First-principles data

diamond cubic Si, Bi_{Si}-C_{i} / hybrid DFT (HSE06) / binding energy of the complex (Bi_{Si}^{•} + C_{i}^{×} ⇌ (Bi_{Si}-C_{i})^{•}, positive = bound): 0.44 eV
monoclinic ordered Hf0.5Zr0.5O2 (space group Pc), V_{Zr}-H_{i}, chemically ordered alloy / hybrid DFT (HSE06) (remark: the host may rearrange around v_Zr–H_i(+2); a lower state of v_Zr–H_i(+2) may be missing; v_Zr(0) can rearrange into a lower defect; the host may rearrange around v_Zr(0); v_Zr can rearrange into a lower defect) / binding energy of the complex (Fermi level at the host's own trapped hole's level, positive = bound): 1.58 eV
orthorhombic HfO2 (space group Pca21), Mg_{Hf}-Sc_{Hf} / PBE0 / binding energy of the complex (Mg_{Hf}′′ + Sc_{Hf}′ ⇌ (Mg_{Hf}-Sc_{Hf})′′′, positive = bound): -0.28 eV
monoclinic Ga2O3, Al_{Ga}-Ge_{Ga} / hybrid DFT (HSE06) / binding energy of the complex (Fermi level at the host's own trapped hole's level, positive = bound): 0.01 eV / binding energy of the complex (EF = Ev + Eg/2, positive = bound): 0.01 eV / binding energy of the complex (n-type limit, EF = Ec, positive = bound): 0.01 eV / binding energy of the complex (neutral pair from neutral constituents, positive = bound): 0.01 eV
4H-CSi (space group P63mc), S_{C}-S_{C} / DFT (r2SCAN) (remark: S_C–S_C(+4) may not be converged) / binding energy of the complex (S_{C}^{••} + S_{C}^{••} ⇌ (S_{C}-S_{C})^{••••}, positive = bound): -1.83 eV
sapphire (Al2O3), F_{O}-La_{Al} / DFT (r2SCAN) / binding energy of the complex (F_{O}^{•} + La_{Al}^{•} ⇌ (F_{O}-La_{Al})^{••}, positive = bound): 0.04 eV / binding energy of the complex (F_{O}^{•} + La_{Al}^{×} ⇌ (F_{O}-La_{Al})^{•}, positive = bound): 0.44 eV / binding energy of the complex (F_{O}′ + La_{Al}^{×} ⇌ (F_{O}-La_{Al})′, positive = bound): 1.67 eV
monoclinic O2Zr (space group P21/c), Cl_{O}-N_{O} / DFT (r2SCAN) (remark: Cl_O–N_O(+6) may not be converged) / binding energy of the complex (Cl_{O}^{•} + N_{O}^{•••••} ⇌ (Cl_{O}-N_{O})^{••••••}, positive = bound): 0.08 eV
wurtzite AlN (space group P63mc), Hf on Al's site next to Hf on Al's site / DFT (r2SCAN) / binding energy of the complex (Hf_{Al}^{•} + Hf_{Al}^{•} ⇌ (Hf_{Al}-Hf_{Al})^{••}, positive = bound): -0.56 eV / binding energy of the complex (Hf_{Al}^{×} + Hf_{Al}^{•} ⇌ (Hf_{Al}-Hf_{Al})^{•}, positive = bound): 0.75 eV / binding energy of the complex (Hf_{Al}^{×} + Hf_{Al}^{×} ⇌ (Hf_{Al}-Hf_{Al})^{×}, positive = bound): 1.24 eV / binding energy of the complex (Hf_{Al}′ + Hf_{Al}^{×} ⇌ (Hf_{Al}-Hf_{Al})′, positive = bound): 1.62 eV / binding energy of the complex (Hf_{Al}′ + Hf_{Al}′ ⇌ (Hf_{Al}-Hf_{Al})′′, positive = bound): 1.43 eV
hexagonal La2O3, V_{La}-H_{i} / hybrid DFT (HSE06) (remark: the host may rearrange around v_La–H_i(0); the host may rearrange around v_La(0)) / binding energy of the complex (neutral pair from neutral constituents, positive = bound): 5.05 eV
quartz (O2Si) (space group P3221), S_{O}-V_{Si} / DFT (r2SCAN) / binding energy of the complex (S_{O}^{×} + V_{Si}^{×} ⇌ (S_{O}-V_{Si})^{×}, positive = bound): 6.76 eV
2H-Se2W, V_{Se}-H_{i} / DFT (r2SCAN) / binding energy of the complex (V_{Se}^{×} + H_{i}^{•} ⇌ (V_{Se}-H_{i})^{•}, positive = bound): 0.99 eV / binding energy of the complex (V_{Se}′ + H_{i}^{•} ⇌ (V_{Se}-H_{i})^{×}, positive = bound): 1.68 eV / binding energy of the complex (V_{Se}′ + H_{i}^{×} ⇌ (V_{Se}-H_{i})′, positive = bound): 1.85 eV
monoclinic GaInO4Zn (space group P2/m), Li_{Zn}-V_{Zn}, chemically ordered alloy / hybrid DFT (HSE06) / binding energy of the complex (n-type limit, EF = Ec, positive = bound): -0.77 eV
cubic BN (space group F-43m), Mg_{B}-V_{B} / PBE0 (remark: Mg_B–v_B(-4) may not be converged; Mg_B–v_B can rearrange into a lower defect; v_B(-3) may not be converged) / binding energy of the complex (Mg_{B}′ + V_{B}′′′ ⇌ (Mg_{B}-V_{B})′′′′, positive = bound): -1.77 eV